Calculations on an O atom (bonded to 3 Ga; 3.40 Å from the defect) at an O vacancy (charge 0; the missing O was bonded to 2 Ga; nearest metals Ga at 1.4 Å, Ga at 1.6 Å, Ga at 2.7 Å, Ga at 3.6 Å and Ga at 3.6 Å) in non-crystalline Ga2O3 with r2SCAN (remark: such values missed their lab check; a learned potential made the glass) yield a nuclear quadrupole coupling constant C_Q of ¹⁷O of 5.52 MHz and an electric field gradient asymmetry parameter of 0.29.
Calculations on substitutional La on the Hf site neighboring substitutional Nb on the Hf site in monoclinic hafnium dioxide (P2_1/c) (charge -1, spin 1/2, about C1 symmetry, nucleus: O with 3 Hf at 2.07 to 2.32 Å, 1 Nb at 2.27 Å and 1 O at 2.37 Å, 2.27 Å from the atom with the most spin) with DD-PBE0 on HSE06 geometries (remark: the sign means little, as η is near 1) yield a ¹⁷O C_Q of 1.32 MHz.
Calculations on interstitial H at the Al core of the 30° Shockley partial in AlSb (F-43m) (Burgers vector 1/6⟨112⟩, line along ⟨110⟩, glide plane (111), core structure: glide set, with its core atoms paired along the line, one defect per 17.5 Å of line) with r2SCAN (remark: not checked against measurements) yield a (+1/-1) transition level above the bulk valence band maximum for the defect in bulk material of 0.48 eV.
With G0W0@ωB97X-D3(BJ)//ωB97X-D3(BJ), we obtain for gaseous CClBr3 (name: tribromochloromethane) an ionization energy of occupied level 1, counted from the highest, degenerate levels grouped of 10.5 eV, an ionization energy of occupied level 2, counted from the highest, degenerate levels grouped of 10.8 eV, an ionization energy of occupied level 3, counted from the highest, degenerate levels grouped of 11.6 eV, an ionization energy of occupied level 4, counted from the highest, degenerate levels grouped of 12.6 eV, an ionization energy of occupied level 5, counted from the highest, degenerate levels grouped of 15.6 eV and an ionization energy of occupied level 6, counted from the highest, degenerate levels grouped of 16.0 eV.
With r2SCAN ΔSCF on r2SCAN+rVV10 geometries, we obtain for a C atom (in C10H10LaO3; bonded to H, O and 2 C; one of 2 alike) of the adsorbed product of the step O-La(C5H5)2* + O3 → O-La(C5H5)(C5H5O3)* (earlier: LaCp3 binds at O-H and loses Cp as CpH) on hydroxylated α-cristobalite SiO2(101) (single silanols, 4.9 OH/nm²) (adsorbate coverage of 0.61 per nm²) (remark: not checked against measurements; the product may have lower forms; less sure, as electrons probably drifted into a level that the hole pulls down) a core-level C 1s binding-energy shift (relative to C bonded to H, 2 C and La in gaseous LaCp3) of 1.69 eV and a final-state (screening) part of the C 1s shift (relative to C bonded to H, 2 C and La in gaseous LaCp3) of -0.21 eV.
With harmonic transition-state theory on rev-vdW-DF2, we obtain for Si2H6* → SiH3SiH2* + H* on acac-precovered Mo(110) (2.3 acac/nm²) (1.75 nm² cell, acac: acetylacetonate) (remark: this method missed its lab check on clean surfaces' barriers; it may split as it lands; the layer has a lower arrangement that the search missed; further bonds break past the saddle) a log10(k_1/s⁻¹), forward step, T = 200 °C of 13.0, a log10(k_1/s⁻¹), forward step, T = 300 °C of 13.1 and a log10(k_1/s⁻¹), forward step, T = 400 °C of 13.1.
With ωB97X-D3(BJ), we obtain for the gas-phase reaction Si(CH3)2(N(CH3)2)2 + Si(NH2)(OSiH3)3 → Si(CH3)2(NH2)(N(CH3)2) + Si(OSiH3)3(N(CH3)2) (second reactant: a molecular model of an amino group on oxide; surface modeled: silicon oxynitride) a 298 K reaction entropy at 1 bar of 5.1 J/(mol K) and a ZPE contribution to the enthalpy of reaction of 0.6 kJ/mol.
With PBEsol, we obtain for the band of the rock of GeH2 bonded to Ge (mixed with the rock of GeH2 bonded to two Ge; one mode per cell) at the reacting site after the step Ge2H6(g) → Ge2H5* + H* (at neighbouring atoms of two dimers in one row (bare Si and bare Ge)) on pristine Si(001)(2×1) (simulation cell of 2.4 nm²) (remark: not checked against measurements; the product may have lower forms) an out-of-plane IR intensity per cell of 0.0 km/mol.
Calculations on a N antisite on the B site in boron nitride (BN) (F-43m) (total magnetic moment 1 μB for q = +1 and 0 μB for q = 0) with HISS (remark: from an extrapolated curve; such barriers missed their lab check, and real ones can be far lower) yield a classical electron capture barrier at charge +1 from the configuration coordinate diagram of 1.86 eV.
Calculations on C on O's site next to Si on Al's site in alpha-Al2O3 (R-3c) (charge 0, spin 1/2, about C1 symmetry, nucleus: O with 4 Al at 1.86 to 1.97 Å, 2.73 Å from the atom with the most spin) with r2SCAN on HSE06 geometries (remark: in a test radical the isotropic part was over 25% off the all-electron value) yield an a_iso(¹⁷O) of -30.3 MHz and a ¹⁷O dipolar hyperfine coupling T (A∥ = a_iso + 2T) of -6.25 MHz.
Calculations on B on Ge's site next to a vacancy of Ge in diamond-cubic Ge (Fd-3m) (net spin 1 μB at charge -2 and 0 μB at charge -3) with HISS (remark: the pair isn't bound at some charges; such values missed their lab check) yield a reorganization energy in charge state -2, from the optimized geometry of charge state -3 of 0.11 eV, a S (q = -2, from the q = -3 geometry) of 9.0, an effective phonon energy at charge -2, -2/-3 configuration coordinate of 12 meV, a reorganization energy in charge state -3, from the optimized geometry of charge state -2 of 0.17 eV, a S (q = -3, from the q = -2 geometry) of 13 and an effective phonon energy at charge -3, -2/-3 configuration coordinate of 13 meV.
Calculations on cubic BN (F-43m) with Ge/(Ge+B) = 6.25% (5.3×10²¹ cm⁻³) (neutral dopants arranged periodically, fixed undoped r2SCAN cell, without spin-orbit interaction) with LAK on r2SCAN geometries (remark: not checked against measurements) yield a Fermi level relative to the conduction band minimum in the rigid-band model of the undoped host with the same number of electrons of 1.097 eV and a rigid-band density of states at the Fermi level of the undoped host at the same electron concentration of 8.2e+21 per eV per cm³.
With PBEsol + Kubo-Greenwood, we obtain for randomly placed Cr atoms on W sites in W (Im-3m) (25.0 per 100 lattice sites, atoms at rest, averaged over directions) (remark: the extrapolation to zero broadening is over 20% unsure; spin-orbit coupling, which is left out, would probably raise it) an electrical resistivity in the T → 0 limit of 5.0 uOhm cm and a residual resistivity per unit defect concentration of 0.20 μΩ cm per % of sites.
With r2SCAN-D4//ωB97X-D3(BJ), we obtain for gaseous AsMe2(tBu) (name: (tert-butyl)dimethylarsine) an adiabatic ionisation potential (AIP) of 7.52 eV.
With r2SCAN on HSE06 geometries, we obtain for C on O's site next to F on O's site in bixbyite In2O3 (Ia-3) (charge 0, spin 1/2, about C1 symmetry, nucleus: O with 4 In at 2.14 to 2.33 Å, 2.79 Å from the atom with the most spin) (remark: this charge is never the stable one; in a test radical the isotropic part was over 25% off the all-electron value) an a_iso(¹⁷O) of -45.4 MHz and a ¹⁷O dipolar hyperfine coupling T (A∥ = a_iso + 2T) of -16.6 MHz.
Calculations on CH3CH(CH3)OH(ads) → CH3CH(CH3)O(ads) + H(ads) on Ru(0001) with 1.3 nm⁻² of preadsorbed hexafluoroacetylacetonate (1.59 nm² cell, hfac: hexafluoroacetylacetonate) with optB88-vdW//rev-vdW-DF2 (remark: the same calculation in rev-vdW-DF2 missed its lab check on clean surfaces' barriers; the barrier may be too high, as the path starts above the reactants' lowest state; the clean surface's cell may differ in width) yield a difference in gas-referenced transition-state energy between the covered and clean surfaces (covered − clean) of -0.20 eV.
With DD-PBE0 on HSE06 geometries, we obtain for Cu on Zn's site next to N on O's site in wurtzite ZnO (P63mc) (charge -1, spin 1/2, about C3v symmetry, nucleus: O with 4 Zn at 1.95 to 2.01 Å, 3.8 Å from the atom with the most spin, mean of 6 alike) an a_iso(¹⁷O) of 1.01 MHz, a ¹⁷O dipolar hyperfine coupling T (A∥ = a_iso + 2T) of -0.14 MHz, a ¹⁷O C_Q of 0.50 MHz and an atomic spin population (Voronoi partitioning) of -0.001 electrons.
Calculations on the gas-phase reaction Zr(OH)F3 + H2O → Zr(OH)2F2 + HF with PW6B95-D3(BJ)//ωB97X-D3(BJ) (remark: the same calculation in ωB97M-V missed its lab check on activation energies; the saddle lies below the separated products) yield an activation enthalpy at 298 K relative to the separated reactants on the singlet surface of 12.5 kJ/mol.
With r2SCAN ΔSCF on r2SCAN+rVV10 geometries, we obtain for a C atom (bonded to 2 H, C and Al, and to Si of the surface) of intact adsorbed AlEt3 on bare β-Si3N4(0001) (coverage 0.67 per nm²) (remark: its lab check passed, but had no case like this; the surface is metastable, as it has a lower form; at best metastable, as a reacted form is lower) an E_B(C 1s) (adsorbate-free surface E_vac = 0, calibrated to one experimental line) of 290.50 eV.
With r2SCAN+rVV10//rev-vdW-DF2, we obtain for the reaction CH3OH* → CH3* + OH* on Rh(111) precovered with 2.5 Me-amd per nm² (1.57 nm² cell, Me-amd: N,N'-dimethylacetamidinate) (remark: the same calculation in rev-vdW-DF2 missed its lab check on clean surfaces' barriers; the barrier may be too high, as the path starts above the reactants' lowest state; the slab's lower magnetic state isn't used) an E_TS − E_IS, with the adsorbed reactant as initial state of 1.95 eV, an E_a of the reverse step, with the products adsorbed apart as the reference of 2.33 eV and an E_a,app (from the gas-phase reactant) of 1.13 eV.
With r2SCAN, we obtain for an In atom (with a share of the trapped electrons; neighbours O at 2.09, 2.15, 2.29 and 2.33 Å; nearest metal In at 2.67 Å; 3.69 Å from the defect) at interstitial H (charge -1; as a hydroxyl; nearest metals Ga at 2.4 Å, Zn at 2.4 Å, In at 2.5 Å, In at 2.8 Å and Ga at 3.3 Å) in amorphous InGaZnO4 (cooled at 3 K/ps) (remark: a learned potential made the glass; it may ionize in a larger cell; metals trap two of the electrons, and in HSE06 such forms are almost never as stable as charge +1; includes a lasting rearrangement of the glass) a number of s electrons gained within the atom's sphere on introducing the defect of 0.15.
Calculations on a C atom (bonded to 3 H and Si; one of 3 alike) of intact adsorbed SiMe3(NMe2) on OH-terminated amorphous Ta2O5 (4.7 OH nm⁻²) (adsorbate coverage of 0.79 per nm²) with PBEsol ΔSCF on r2SCAN+rVV10 geometries (remark: not checked against measurements; one small patch, and a learned potential made the glass; the surface is metastable, as it has a lower form; at best metastable, as a reacted form is lower) yield an E_B(C 1s) − E_B(C 1s of C bonded to 3 H and one Si in SiMe3(NMe2) gas) of -1.00 eV.
Calculations on substitutional S on the O site in baddeleyite (zirconium oxide) (charge +1, spin 1/2, on the O site with 3 Zr at a mean 2.09 Å, about C1 symmetry, nucleus: O with 3 Zr at 2.07 to 2.25 Å and 1 S at 2.34 Å, 2.34 Å from the atom with the most spin) with HSE06 (remark: this charge is never the stable one) yield an a_iso(¹⁷O) of -55.2 MHz, a ¹⁷O dipolar hyperfine coupling T (A∥ = a_iso + 2T) of -46.0 MHz, a ¹⁷O C_Q of -3.28 MHz, an asymmetry parameter η of 0.29, an atomic spin population (Voronoi partitioning) of 0.276 electrons and a net s-electron spin within the atom's projector augmented-wave sphere of 0.008 electrons.
With r2SCAN+rVV10, we obtain for F adsorbed on clean Cu(100), coverage 11.8 nm⁻² (cell area 1.01 nm²) (remark: a rebuilt layer, which a real surface needn't reach) a mean net Bader charge before modification, lifted surface Cu atoms bonded to 4 added F atoms of -0.02 e, an average Bader atomic charge after the modification, for lifted surface Cu bonded to 4 of the added F of 1.27 e, an initial (pre-modification) average length of the surviving Cu–Cu back bonds of a lifted surface Cu that gains 4 F from the added atoms of 2.517 angstrom and a Cu–Cu distance following modification, averaged over the intact back bonds of a lifted surface Cu carrying 4 added F of 3.013 angstrom.
Calculations on a free-standing (-111) film of 6 cation layers cut from monoclinic (P21/c) ZrO2 (bare, doped with 2 Nd for Zr and 1 O vacancy per 44 Å² cell, dopants in the second cation layer) with LDA on r2SCAN+rVV10 geometries (remark: the same calculation in r2SCAN+rVV10 missed its lab check; includes a move of the O vacancy to the surface) yield a segregation energy relative to the film centre, negative if favourable of -0.528 eV per Nd.
With r2SCAN, we obtain for an unsupported Ø 1.04 nm nanowire with [100] axial orientation, made of titanium disilicide (TiSi2) (Cmcm) (modeled as a periodic Ti7Si14 cell of 21 atoms) (remark: this method missed its lab check on elements' work functions) a WF of 4.54 eV.
Calculations on the 28 Zn atoms in amorphous multicomponent oxide with In, Ga and Zn cations in a mole ratio of 2:1:2 (undefected host, quenched structure no. 6) with r2SCAN (remark: not checked against measurements; a learned potential made the glass) yield an initial-state contribution to the zinc 1s binding-energy shift, averaged over the 23 atoms bonded to 4 O and referenced to the average of all zinc atoms of 0.04 eV and an initial-state contribution to the zinc 1s binding-energy shift, averaged over the 5 atoms bonded to 5 O and referenced to the average of all zinc atoms of -0.19 eV.
Calculations on substitutional vanadium on the Si site neighboring H in an interstitial position in 4H-carborundum (P6_3mc) (at the k site of Si, total magnetic moment 0 μ_B for q = +2 and 1 μ_B for q = +1) with r2SCAN (remark: such energies were too low in their lab check) yield a classical (Franck-Condon) emission energy for radiative electron capture at charge +2 of 1.65 eV, a vertical electron photoionization energy of the defect in charge state +1 of 2.53 eV, a vertical photoluminescence energy for hole capture at charge +1 of 0.08 eV and a vertical hole photoionization energy of the defect in charge state +2 of 0.96 eV.